RPBE run on Co_5 cluster on TiN(111) with O at 100% of the next-layer N sites, lowest-energy structure found, unreacted with the surface (remark: the same calculation in r2SCAN+rVV10 missed its lab check; rests on an intact structure that is metastable against reacting with the surface; an idealized termination) finished: energy to split into adsorbed clusters of 3 and 2 atoms = 1.83 eV
rev-vdW-DF2 run on monolayer WSe2 with an adsorbed Ru_5 cluster, lowest-energy structure found, unreacted with the surface (remark: the same calculation in r2SCAN+rVV10 missed its lab check; rests on an intact structure that is metastable against reacting with the surface) finished: energy to split into adsorbed clusters of 3 and 2 atoms = 4.42 eV
r²SCAN+rVV10 run on TiC(100)-supported Ru_5 cluster (bare support), lowest-energy structure found, unreacted with the surface (remark: this method missed its lab check; rests on an intact structure that is metastable against reacting with the surface) finished: energy to split into adsorbed clusters of 3 and 2 atoms = 2.30 eV
GGA-PBEsol run on Sn_5 on unpassivated Si(100) p(2×2) (buckled-dimer reconstruction), lowest-energy structure found, unreacted with the surface (remark: the same calculation in r2SCAN+rVV10 missed its lab check; the flat form isn't level) finished: energy to split into adsorbed clusters of 3 and 2 atoms = 0.56 eV
r²SCAN+rVV10 run on monolayer MoTe2 with an adsorbed W_5 cluster, lowest-energy structure found, unreacted with the surface (remark: this method missed its lab check; rests on an intact structure that is metastable against reacting with the surface) finished: energy to split into adsorbed clusters of 3 and 2 atoms = 6.28 eV